Simulation summary

Formula, Symmetry, Case, Method, Remark, Result
zinc-blende cadmium(II) sulfide, -, Ni_i, DFT-HSE06, a lower state may be missing; a further charge may be stable; this method missed its lab check, highest thermodynamically stable charge state 2 e; lowest stable defect charge state 0.00 e
MgZnO2, Pmc21, "Al_i, ordered alloy", r²SCAN with HSE06 band edges, a lower state may be missing; a further charge may be stable, highest thermodynamically stable charge state 3 e; lowest stable defect charge state 1 e
Al8SbAs7, F-43m, "Ge_As, ordered alloy, 24g site, 4 Al neighbours at a mean 2.47 Å", DFT-HSE06, a further charge may be stable; not checked against measurements, highest thermodynamically stable charge state 0.00 e; lowest stable defect charge state -1 e
InAl3P4, P-43m, "Ni_i, ordered alloy", DD-RSH-CAM, a lower state may be missing; a further charge may be stable; this method missed its lab check, highest thermodynamically stable charge state 2 e; lowest stable defect charge state 0.00 e
cubic Sc2O3, Ia-3, As on O's site, DFT-HSE06, the carriers may be the host's own; a charge may not be stable; a further charge may be stable; not checked against measurements, highest thermodynamically stable charge state 7 e
ScAl7N8, Cm, "Au_Al, chemically ordered alloy, 2a site, 4 N neighbors, mean bond length 1.91 Å", DD-RSH-CAM, the carriers may be the host's own; a charge may not be stable; a further charge may be stable, highest thermodynamically stable charge state 4 e
GaAl3P4, P-43m, "Sr_Al, ordered alloy", DD-RSH-CAM, this method missed its lab check, highest thermodynamically stable charge state 1 e; lowest stable defect charge state -1 e
Ge4SeS3, P-1, "Ti_Ge, alloy with ordered site occupancy, 2i crystallographic site with 3 adjacent sulfur atoms, 2.44 Å away on average", r²SCAN+rVV10 with HSE06 band edges, a charge may not be stable; a further charge may be stable; this method missed its lab check, highest thermodynamically stable charge state 2 e; lowest stable defect charge state -2 e
Al2SbAs, P-4m2, "Mn_Al, ordered alloy", r²SCAN+rVV10 with HSE06 band edges, this method missed its lab check, highest thermodynamically stable charge state 0.00 e; lowest stable defect charge state -1 e
luzonite-type Ga3AlAs4, -, "O_As, ordered alloy", DFT-HSE06, a further charge may be stable; this method missed its lab check, highest thermodynamically stable charge state 1 e; lowest stable defect charge state -1 e
Zn4SeS3, P-43m, "Mn_i, ordered alloy", r²SCAN with HSE06 band edges, a lower state may be missing, highest thermodynamically stable charge state 2 e
InAl7N8, Cm, "interstitial Pd, an ordered alloy", DD-RSH-CAM, a lower state may be missing; a further charge may be stable; a charge may not be stable; this method missed its lab check, highest thermodynamically stable charge state 4 e
YAG (yttrium aluminum garnet), -, yttrium-site vanadium, r²SCAN with HSE06 band edges, a further charge may be stable; this method missed its lab check, highest thermodynamically stable charge state 2 e; lowest stable defect charge state -1 e
Al7BN8, Cm, "Gd_Al, ordered alloy, Wyckoff position 4b, coordinated by 4 N at an average distance of 1.90 Å", r²SCAN with HSE06 band edges, a further charge may be stable, highest thermodynamically stable charge state 2 e
InAl3As4, P-43m, "H_i, ordered alloy", DD-RSH-CAM, a lower state may be missing; this method missed its lab check, highest thermodynamically stable charge state 1 e; lowest stable defect charge state -1 e
BiSbTe3, P2/m, "Br_Te, ordered alloy, 1e, local environment 2Sb+4Bi, average bond 3.23 Å", r²SCAN+rVV10 with HSE06 band edges, a further charge may be stable; this method missed its lab check, highest thermodynamically stable charge state 1 e; lowest stable defect charge state 0.00 e